First-principles data

bare Mo(110) surface, reaction MoCl4* → MoCl3* + Cl* (further dissociation; following MoCl5 → MoCl4* + Cl*; the grafted Mo is bonded to four Mo of the surface), 1.12 nm² cell; r2SCAN+rVV10; Bader partial charge of the reacting molybdenum atom at the transition state: 0.78 e; Bader partial charge of the reacting chlorine atom at the transition state: -0.64 e